| Crystal | Space group | Theory | Remark | Result |
|---|---|---|---|---|
| copper niobium oxide CuNb2O6 | #12 | PBEsol+SOC | not the ground state | largest local spin magnetic moment μ_spin 0.611 μB; maximum absolute m_orb over all atomic sites 0.101 μB |
| Cu2FeAlO4 | P312 | r²SCAN | doubtful | largest local spin magnetic moment μ_spin 4.084 μB |